Crystal	Case	Method	Remark	Vacancy formation energy E_v^f (Cu) [eV]	Energy required to form a Cu self-interstitial [eV]
Cu self-diffusion along the coincidence interface of Cu(111) with two sheets of graphene	coincidence lattice of 12:13 surface meshes, azimuthal rotation 16.1°, graphene strained by -1.5% and -1.5%	rev-vdW-DF2	the same calculation in r2SCAN missed its lab check; an idealized interface	0.82	0.89